formula	space group	theory	mean atomic volume [Å³ per atom]
SrNiCuSi	P63mc	DFT (PBEsol)	18.6